Formula, System, Functional, Remark, Result
"SiO2 (amorphous, 4.1 surface OH per nm²)", "C atom (in a molecule with no bond to the surface; bonded to 2 O and C) of intact adsorbed acetic acid, surface coverage 0.69 nm⁻²", PBEsol ΔSCF on r2SCAN+rVV10 geometries, "its lab check passed, but had no case like this; one small patch, and a learned potential made the glass; the surface is metastable, as it has a lower form", C 1s XPS binding energy referred to the vacuum level of the surface before adsorption and calibrated to a single measured peak 295.16 eV
adsorbate-free Ru(0001), "C atom (bonded to H, 2 C and Co; one of 5 alike) of intact adsorbed CoCp(CO)2, surface coverage 0.99 nm⁻²", PBEsol ΔSCF on r2SCAN+rVV10 geometries, "its lab check passed, but had no case like this; at best metastable, as a reacted form is lower", "binding energy of the C 1s photoemission line (zero at the Fermi level, calibrated using one measured line) 284.49 eV"
hydroxylated alpha-phase Al2O3 (0001) with 15.3 × 10¹⁴ bridging OH groups per cm², "C atom (in C10H24MoN3; bonded to N and 3 C; one of 2 alike) of the adsorbed product of the step O-H* + Mo(NtBu)2(NMe2)2 → O-Mo(NtBu)2(NMe2)* + HNMe2, surface coverage 0.73 nm⁻²", HSE06 ΔSCF on r2SCAN+rVV10 geometries, "its lab check passed, but had no case like this; the product may have lower forms", C 1s XPS binding energy referred to the vacuum level of the surface before adsorption and calibrated to a single measured peak 290.62 eV